Sr3In (P4/mmm)
functional: r2SCAN
reflectance (450 nm): 40 %
reflectance (550 nm): 62 %
reflectance (633 nm): 67 %
reflectance (650 nm): 69 %

V4Ru5Ir (No. 12)
functional: r2SCAN
reflectance (450 nm): 68 %
reflectance (550 nm): 65 %
reflectance (633 nm): 66 %
reflectance (650 nm): 66 %

CaNiCuP2 (No. 119)
functional: r2SCAN
reflectance (450 nm): 43 %
reflectance (550 nm): 38 %
reflectance (633 nm): 43 %
reflectance (650 nm): 44 %

SrRhCuSb2 (No. 129)
functional: r2SCAN
reflectance (450 nm): 43 %
reflectance (550 nm): 42 %
reflectance (633 nm): 51 %
reflectance (650 nm): 53 %

LaZn (Cmcm)
functional: r2SCAN
reflectance (450 nm): 64 %
reflectance (550 nm): 66 %
reflectance (633 nm): 67 %
reflectance (650 nm): 67 %

TiNb4Al (No. 11)
functional: r2SCAN
reflectance (450 nm): 51 %
reflectance (550 nm): 57 %
reflectance (633 nm): 64 %
reflectance (650 nm): 64 %

Ta2Nb5W5 (No. 12)
functional: r2SCAN
reflectance (450 nm): 54 %
reflectance (550 nm): 55 %
reflectance (633 nm): 57 %
reflectance (650 nm): 58 %

LaMgCd2 (Fm-3m)
functional: r2SCAN
reflectance (450 nm): 62 %
reflectance (550 nm): 57 %
reflectance (633 nm): 62 %
reflectance (650 nm): 64 %